{"compound": "trigonal NiBiTe (nickel bismuth telluride)", "space_group": "P3m1", "system": "(11-20) surface plane, 16.0 Å slab", "method": "DFT-PBEsol", "WF [eV]": 4.58}